We ran GGA-PBEsol on BaZn2Sn2 [P4/nmm, no. 129] (+2% biaxial strain in the (001) plane) and found that its energy relative to the unstrained cell is 4.453 meV/atom and its mean in-plane stress, positive in tension is 1.605 GPa.
We ran GGA-PBE on Pb3SSe2 [Immm, no. 71] (+2.4% biaxial strain in the (001) plane) and found that its energy relative to the unstrained cell is 9.113 meV/atom and its mean in-plane stress, positive in tension is 2.020 GPa.
When Cs2AgYCl6 [Fm-3m, no. 225] (+3% uniaxial strain along [001]) is calculated with PET-MAD-S 1.6 (machine-learned potential), the energy relative to the unstrained cell is 2.704 meV/atom and the uniaxial stress, positive in tension is 0.843 GPa.
When GeSi2 [Cm, no. 8] (+2% uniaxial strain along [100]) is calculated with GFN1-xTB (tight binding), the energy relative to the unstrained cell is 2.952 meV/atom and the uniaxial stress, positive in tension is 2.045 GPa.